Computed values

According to SevenNet-l3i5 (machine-learned potential), Li2CaMgF6 (space group R3, #146) has a formation energy of -3.42 eV per atom.
According to DFT-r2SCAN, Zn2Zr3O8 (space group C2/m, #12) has a formation energy of -2.94 eV per atom.